Simulation summary

Task: estimate the DFT (r2SCAN) result for a free-standing 2.96 nm thick (101) film of Pt2Si (space group I4/mmm) (27 atomic layers, both faces Pt-terminated and cut 0.82 Å above the next Si layer, 300 K, current along [1-1-1]) (remark: not checked against measurements).
Answer: ballistic conductance normalised to width 17.9 G₀/nm, Sharvin conductance per unit area 0.470 ×10¹⁵ S/m², ballistic conductance per area normalized to the bulk value 0.584 and (σ/τ)/(σ/τ)_bulk at equal constant τ 0.440

Q: What does RPBE on rescaled r²SCAN geometries give for a free-standing 0.8 nm thick (100) film of CuAl2 (space group I4/mcm) (8 atomic layers, both faces Al-terminated and cut 1.09 Å above the next Al layer, with 3.5 N atoms/nm² adsorbed in an ordered layer on the top face, 300 K, current along [010]) (remark: not checked against measurements; partly reconstructed from the ideal cut)?
A: The ballistic conductance normalised to width is 5.42 G₀/nm, the Sharvin conductance per unit area is 0.515 ×10¹⁵ S/m², the ballistic conductance per area normalized to the bulk value is 0.547, the (σ/τ)/(σ/τ)_bulk at equal constant τ is 0.304 and the G$_{bal}$/G$_{bal}$,clean along the same crystal direction is 0.703.

Task: estimate the RPBE on rescaled r²SCAN geometries result for a freestanding 1.13 nm (10$\bar{1}$1) film of tantalum disilicide (space group P6$_2$22, No. 180) (atomic layers: 29, termination: Si on both faces, as-cut spacing to next Si layer: 0.67 Å, temperature: 300 K, transport direction: [1$\bar{2}$10]) (remark: not checked against measurements).
Answer: ballistic conductance normalised to width 3.71 G₀/nm, Sharvin conductance per unit area 0.252 ×10¹⁵ S/m², ballistic conductance per area normalized to the bulk value 0.683 and (σ/τ)/(σ/τ)_bulk at equal constant τ 0.340

Q: What does DFT (r2SCAN) give for a freestanding 1.13 nm (101) film of ditungsten nitride (space group I4$_1$/amd, No. 141) (18-atomic-layer slab, W-terminated on both sides, each cut 0.94 Å above the next N/W layer, transport along [1$\bar{1}$$\bar{1}$] at 300 K) (remark: not checked against measurements; magnetic here, unlike the bulk, perhaps spuriously; functionals differ widely on its moments)?
A: The ballistic conductance normalised to width is 5.72 G₀/nm, the Sharvin conductance per unit area is 0.392 ×10¹⁵ S/m², the ballistic conductance per area normalized to the bulk value is 0.479, the (σ/τ)/(σ/τ)_bulk at equal constant τ is 0.276 and the ratio of majority-spin to total ballistic conductance is 47 %.

Task: estimate the RPBE on rescaled r²SCAN geometries result for a freestanding 2.28 nm (112) film of titanium trialuminide (space group I4/mmm, No. 139) (Al3Ti-type (D0₂₂), 10 atomic layers, at 300 K, current direction [1$\bar{1}$0]) (remark: not checked against measurements; functionals differ widely on its moments).
Answer: ballistic conductance normalised to width 8.88 G₀/nm, Sharvin conductance per unit area 0.297 ×10¹⁵ S/m², ballistic conductance per area normalized to the bulk value 0.621 and (σ/τ)/(σ/τ)_bulk at equal constant τ 0.360

Q: What does RPBE on rescaled r²SCAN geometries give for a freestanding 0.52 nm (010) film of palladium monosilicide (space group Pnma, No. 62) (3-layer slab at 300 K, current in the [001] direction) (remark: not checked against measurements)?
A: The ballistic conductance normalised to width is 3.55 G₀/nm, the Sharvin conductance per unit area is 0.526 ×10¹⁵ S/m², the ballistic conductance per area normalized to the bulk value is 1.19 and the (σ/τ)/(σ/τ)_bulk at equal constant τ is 0.819.

Task: estimate the PBEsol on rescaled r²SCAN geometries result for a free-standing 1.4 nm thick (11-20) film of Ni2Al3 (space group P-3m1) (7 atomic layers, 300 K, current along [1-100]) (remark: not checked against measurements).
Answer: ballistic conductance normalised to width 11.0 G₀/nm, Sharvin conductance per unit area 0.607 ×10¹⁵ S/m², ballistic conductance per area normalized to the bulk value 1.00 and (σ/τ)/(σ/τ)_bulk at equal constant τ 0.687

Q: What does r²SCAN on rescaled PBEsol geometries give for a freestanding 0.68 nm (111) film of platinum (space group Fm$\bar{3}$m, No. 225) (3-atomic-layer slab, ordered H adsorption on the top side at a coverage of 7.5 × 10¹⁴ atoms/cm², conduction along [10$\bar{1}$] at 300 K) (remark: not checked against measurements)?
A: The ballistic conductance normalised to width is 12.4 G₀/nm, the Sharvin conductance per unit area is 1.41 ×10¹⁵ S/m², the ballistic conductance per area normalized to the bulk value is 0.694, the (σ/τ)/(σ/τ)_bulk at equal constant τ is 0.549 and the G$_{bal}$/G$_{bal}$,clean along the same crystal direction is 0.782.